Calculations on AcFeO3 [Imma] with r²SCAN yield a V/N of 12.6 Å^3/atom.
Calculations on the cobalt rhodium oxide CoRh₃O₆ [R-3m] with r2SCAN+U yield a V/N of 11.1 Å^3/atom.